- reaction Zr(N(CH3)2)4(g) + 3 [Al(CH3)2Cl]2(g) → ZrAl3(s) + 3 Al(CH3)Cl2(g) + 4 CH3NCH2(g) + 2 H2(g) + 9 CH3(g): rev-vdW-DF2 (remark: this method missed its lab check, putting depositions too far uphill) electronic energy of reaction 25.09 eV, free energy change of the reaction at 200 °C, 1 bar of each gas 13.84 eV, free energy change of the reaction at 300 °C, 1 bar of each gas 11.84 eV, free energy change of the reaction at 400 °C, 1 bar of each gas 9.86 eV